First-principles data

AgZnCrF$_6$ in P$\bar{3}$1c / r²SCAN+U / avg. Bader charge (Ag): 0.85 e / avg. Bader charge (Zn): 1.52 e / avg. Bader charge (Cr): 2.05 e / avg. Bader charge (F): -0.74 e